Computed values

DFT-r2SCAN gives the Mn-N pair (Mn on Ru's site and interstitial N) in Ru in P63/mmc (96-site supercell) a distance between the manganese and nitrogen atoms in the most energetically favorable arrangement found of 1.90 Å.